Calculated properties

TiMnFeSb in F-43m by r²SCAN (remark: has imaginary modes; without LO-TO splitting) → top zone-centre optical mode 218 cm-1